According to BEEF-vdW, the neutral Vac_Ge defect (site 5 of 8) in Ge2Si [Pmm2] (48-atom simulation cell, Si-rich chemical potentials) (remark: doubtful: it includes the strain energy of another functional's geometry) has a formation energy of 2.6 eV.